Computed values

[DFT (r2SCAN)] additional C atom in a-W4N, averaged over cells, highest saddle of the easiest percolating path (remark: a learned potential made the glass): distance from C to the nearest host atom = 1.96 Å, coordination number of C = 5
[DFT (r2SCAN)] additional C atom in a-Ta4N, arithmetic mean over the sampled cells, lowest-energy position (remark: a most stable site has a host atom moved to another place, and a lower one may have been missed; a learned potential made the glass): distance from C to the nearest host atom = 2.14 Å, coordination number of C = 6